crystal  space group  case  functional  remark  surface energy [J/m2]
Rh2Ge3Te3  R-3  (31-42) surface  DFT (r2SCAN)  -  0.89
orthorhombic Y3RuO7 (011) surface  C222_1, orthorhombic  -  DFT (r2SCAN)  -  1.05
rhombohedral Ta4GeC3 (01-18) surface  R-3m, rhombohedral  -  DFT (r2SCAN)  -  1.91
monoclinic MgBAsO5 (10-2) surface  P2_1/c, monoclinic  -  DFT (r2SCAN)  -  0.99
NaBi15O8F32  P1  (1-11) surface  r²SCAN+rVV10  -  0.47
rhombohedral Mg4Cd4O(O2)F12 (0001) surface  R3m, rhombohedral  -  r²SCAN+rVV10  perhaps lowered by a distortion  0.89
K2BiInS4  P2/c  (10-1) surface  r²SCAN+rVV10  -  0.36
PtHg  P4/mmm  (100) surface  DFT (r2SCAN)  -  0.86
tetragonal BaPrAlTiO6 (201) surface  P4mm, tetragonal  -  DFT (r2SCAN)  -  1.37
tetragonal TmHfN2 (101) surface  I4_1/amd, tetragonal  -  DFT (r2SCAN)  -  2.01
tetragonal Cu2NiAl (111) surface  I4/mmm, tetragonal  spin polarization neglected  DFT-PBEsol  -  1.93
BaLa2ZnO5  I4/mcm  (112) surface  DFT (r2SCAN)  may be polar  1.35
Ta2Co5Rh  P4/mmm  (100) surface  DFT (r2SCAN)  -  2.73
tetragonal PtCu2Be9 (201) surface  P-4m2, tetragonal  -  DFT (r2SCAN)  -  2.40
Ru3Nb5O16  P-421m  (100) surface  DFT (r2SCAN)  -  1.32
orthorhombic TlBiO3 (110) surface  Pcca, orthorhombic  -  r²SCAN+rVV10  -  0.77
AgInSnSe2S2  Imma  (211) surface  r²SCAN+rVV10  -  0.53
monoclinic CsNaBa2Hg2Te2Se2F2 (010) surface  C2/m, monoclinic  -  DFT (r2SCAN)  may be polar  0.66
monoclinic Pd2AlSi (001) surface  P2_1, monoclinic  -  DFT (r2SCAN)  -  1.17
tetragonal PdPtSe2 (110) surface  P4_2/m, tetragonal  -  r²SCAN+rVV10  -  1.07
monoclinic NaNi2AlO6 (010) surface  Cc, monoclinic  spin polarization neglected  r²SCAN+U+rVV10  -  2.09
rhombohedral Ti3Co4Ga (0001) surface  R-3m, rhombohedral  -  DFT (r2SCAN)  -  2.51
hexagonal ScMo3N6 (11-24) surface  P6_3/mcm, hexagonal  -  DFT (r2SCAN)  -  2.78
orthorhombic Li2BaSrP2 (211) surface  Pnnm, orthorhombic  -  DFT (r2SCAN)  -  0.69
orthorhombic ZrMnFe (211) surface  Imma, orthorhombic  -  DFT (r2SCAN)  -  2.10
tetragonal Pt3Sb (103) surface  I4/mmm, tetragonal  -  DFT (r2SCAN)  -  0.96
tetragonal ordered BeTe0.75Se0.25 (103) surface  I-42m, tetragonal  -  r²SCAN+rVV10  -  0.79
Pt3CuAg5  Cmcm  (010) surface  r²SCAN+rVV10  -  1.51
orthorhombic perovskite HoGaO3 (001) surface  -  -  DFT (r2SCAN)  -  1.60
rhombohedral Ir2Si3S3 (0001) surface  R-3, rhombohedral  -  r²SCAN+rVV10  -  1.24
monoclinic CaYNiGa3 (10-1) surface  Cm, monoclinic  spin polarization neglected  DFT (r2SCAN)  -  0.80
tetragonal Ca3Mg8RuRh3 (211) surface  I4/mmm, tetragonal  -  DFT (r2SCAN)  -  1.01